Simulation summary

Calculations on Ti₂WCu₄Al in P2₁/m, No. 11 with AM05 (remark: doubtful: it includes the strain energy of another functional's geometry) yield a formation energy of -0.01 eV atom⁻¹. With hybrid DFT (HSE06), we obtain for Ta₄NbTe₄ in I4/m, No. 87 a formation energy of -0.29 eV atom⁻¹.